Within GGA-PBEsol, Hg2ZnTe3 in I-4m2 is found to have a ΔH_f of -0.22 eV/atom.
M-type LuTaO4 in C2/c was studied in SCAN (remark: doubtful: it includes the strain energy of another functional's geometry), where its ΔH_f equals -3.55 eV/atom.